{"compound": "Al5W", "space_group": "P6322", "system": "0.2 at.% excess Al", "method": "RPBE + dilute-defect thermodynamics", "remark": "the same calculation in r2SCAN missed its lab check on diffusion in compounds; a lower path may exist", "effective activation energy for diffusion along c via the W antisite-vacancy pair at 300 °C (formation + migration) [eV]": 6.34}